First-principles data

Formula, Symmetry, System, Functional, Remark, Result
orthorhombic tritantalum pentanitride, -, "cerium incorporated on the tantalum sublattice (Ce_Ta), Wyckoff 4c, CN = 6 (N), d_avg = 2.08 Å", r2SCAN, this charge state isn't settled, "Ce site-projected magnetic moment inside the PAW augmentation sphere, defect charge +2 0.00 μB"
amorphous In-Ga-Zn oxide (In:Ga:Zn = 1:3:2), -, "Zn atom (with a share of the trapped electrons; neighbours O at 1.94, 1.99 and 2.08 Å; nearest metal Zn at 2.43 Å; 4.3 Å from the defect) at an O vacancy holding one H (charge -1; as H on metal; the missing O was bonded to 2 Ga and 2 Zn; nearest metals Ga at 1.8 Å, Zn at 2.2 Å, Ga at 2.4 Å, Zn at 3.3 Å and Ga at 3.6 Å)", r2SCAN, "such values missed their lab check; a learned potential made the glass; metals trap two of the electrons, and in HSE06 such forms are almost never as stable as charge +1; the sign means little, as η is near 1", ⁶⁷Zn C_Q -14.5 MHz; EFG asymmetry parameter η 0.83
reaction MoH2Cp2* + H* → MoH2(Cp)* + CpH* on Mo(111), -, -, harmonic transition-state theory on optB88-vdW//rev-vdW-DF2, "the same calculation in rev-vdW-DF2 missed its lab check on barriers; the saddle is only one stage's, and another may be higher; the barrier may be far too high, as the path may not begin at the reactant's lowest pose; DFT didn't follow the whole path", "log10 of the reverse rate constant in s⁻¹ at 300 °C, per site at unit coverages -1.3"
interstitial hydrogen in amorphous indium tungsten oxide (In:W = 14:1), -, S3 (156-atom structural model), HSE06 + transition-state theory with r²SCAN prefactors, "a learned potential made the glass; the activation energy is too high, to judge by measurements on In-Ga-Zn oxides", "activation energy of the defect diffusion coefficient, charge +1, 100–400 °C 1.26 eV; log10 of the pre-exponential factor of the diffusion coefficient in cm²/s, q = +1, from 100 to 400 °C -2.0"
diamond cubic Si, Fd-3m, "N on Si's site next to Sn on Si's site, net spin 0 μB at charge +1 and 1 μB at charge 0", DD-r²SCAN, such values missed their lab check, "lattice relaxation energy in charge state +1, starting from the relaxed structure of charge state 0 0.35 eV; dimensionless Huang–Rhys coupling constant S for the defect relaxing in charge state +1 from its charge 0 geometry 13; effective vibrational energy ħΩ of the charge +1 state along the +1/0 configuration coordinate 26 meV; lattice relaxation energy in charge state 0, starting from the relaxed structure of charge state +1 0.12 eV; dimensionless Huang–Rhys coupling constant S for the defect relaxing in charge state 0 from its charge +1 geometry 6.6; effective vibrational energy ħΩ of the charge 0 state along the +1/0 configuration coordinate 18 meV"
short-circuited SrRuO3/PbTiO3/SrRuO3 (001) capacitor with a tetragonal P4mm film and RuO2-terminated electrodes, -, "17 cation planes thick, ending in PbO, cubic perovskite SrRuO3 strained to fit the film, abrupt single-domain model, with Ca in place of all the outermost cations at its top interface, at the bottom electrode", RPBE on r²SCAN+rVV10 geometries, "the same calculation in r2SCAN+rVV10 missed its lab check; sensitive to spin; a band edge is near the Fermi level in r2SCAN+rVV10, so carriers may spill into the film; includes any change in the interface's bonding", change in electron barrier height on polarisation reversal (pointing away from the electrode minus towards it) 1.09 eV
amorphous In-Ga-Zn oxide (In:Ga:Zn = 3:2:1), -, "O atom (bonded to 2 In, 1 Ga and 1 Zn; 3.22 Å from the defect) at an O vacancy (charge +2; the missing O was bonded to 1 In, 2 Ga and 1 Zn; nearest metals Zn at 2.4 Å, Ga at 2.5 Å, In at 2.8 Å, Ga at 2.9 Å and Ga at 3.5 Å)", HSE06 on r²SCAN geometries, such values missed their lab check; a learned potential made the glass, C_Q(¹⁷O) -2.98 MHz
monoclinic zirconium(IV) oxide, P21/c, "lanthanum incorporated on the zirconium sublattice (La_Zr), spin-polarized, total moment 3 μB at charge state +2 and 2 μB at charge state +1", HSE06 + one-dimensional multiphonon theory, "the same atoms are lower as another defect; the host also self-traps holes; from an extrapolated curve; such values missed their lab check badly, and real capture can be far faster", "direct nonradiative multiphonon hole capture cross section at T = 300 K, initial charge state +1 1.9e-18 cm²; direct nonradiative multiphonon hole capture cross section at T = 150 K, initial charge state +1 4e-20 cm²; direct nonradiative multiphonon hole capture cross section at T = 450 K, initial charge state +1 1.3e-17 cm²; direct multiphonon hole capture coefficient at 300 K for the defect in charge state +1 1.2e-11 cm³/s; local Arrhenius activation energy of the cross-section for capturing a hole at charge +1, near 300 K 0.13 eV"
decomposition of surface-bound CF2O to surface-bound CFO and fluorine adatom on Ir(100), -, -, harmonic transition-state theory on RPBE//rev-vdW-DF2, "the reactant is unbound in this method, so this means little", base-10 logarithm of the forward reaction rate constant in s⁻¹ at 200 °C 11.3; base-10 logarithm of the forward reaction rate constant in s⁻¹ at 300 °C 11.5; base-10 logarithm of the forward reaction rate constant in s⁻¹ at 400 °C 11.6
Si3N4 on Si(111), -, N atom (bonded to 3 Si at 1.74 to 1.82 Å; 3.4 Å from the defect's centre; 0.7 Å into the amorphous Si3N4 from the interface) at an N vacancy (charge -1; 1.2 Å into the amorphous Si3N4 from the interface) in a stack, HSE06 ΔSCF, atoms' shifts narrowly missed their lab check; one small model of the interface, N 1s binding energy shift relative to the average inside the defect-free amorphous Si3N4 -1.04 eV
amorphous-phase Ga2O3, -, "O atom (bonded to 2 Ga; to 3 Ga without the defect; 3.16 Å from the defect) at interstitial H (charge -1; as a hydroxyl; nearest metals Ga at 2.4 Å, Ga at 2.4 Å, Ga at 2.9 Å, Ga at 3.3 Å and Ga at 3.4 Å)", LAK on r²SCAN geometries, "such values missed their lab check; a learned potential made the glass; metals trap two of the electrons; includes a lasting rearrangement of the glass; the sign means little, as η is near 1", C_Q(¹⁷O) -4.97 MHz
a-InGaZnO (In:Ga:Zn = 1:2:1), -, "Ga atom (with a share of the trapped electrons; neighbours O at 1.90, 1.93, 2.12 and 2.31 Å; nearest metal Ga at 2.70 Å; 1.53 Å from the defect) at an O vacancy (charge 0; the missing O was bonded to 1 In and 2 Ga; nearest metals Ga at 1.5 Å, Ga at 1.6 Å, In at 2.3 Å, Zn at 2.9 Å and Zn at 2.9 Å)", LAK ΔSCF on r²SCAN geometries, not checked against measurements; a learned potential made the glass, ΔEB(Ga 2p) with respect to the pristine-film Ga average -0.29 eV